* AlN (aluminum nitride), complex formed by Li incorporated on the Al sublattice and H in an interstitial position, charge +1, spin 1, about Cs symmetry, nucleus: N with 3 Al at 1.85 to 1.86 Å and 1 Li at 1.90 Å, 3.37 Å from the atom with the most spin: HSE06 (remark: the ground state is unsure) isotropic part of the nitrogen-14 hyperfine tensor 1.67 MHz, ¹⁴N anisotropic hyperfine constant b (A∥ = a + 2b) 1.01 MHz, ¹⁴N quadrupole coupling constant e²qQ/h -0.20 MHz, EFG asymmetry (Vxx − Vyy)/Vzz 0.35, Voronoi atomic spin population ρ 0.057 electrons, site-projected net spin of s character (PAW sphere) 0.002 electrons